First-principles data

RPBE-D3//r2SCAN+rVV10 gives LaCp3 adsorbed on hydroxylated α-Al2O3(0001), with 15.3 bridging OH per nm² (molecular adsorption, coverage 0.73 nm⁻²) (remark: not checked against measurements) an adsorption energy (negative if bound) of -1.23 eV.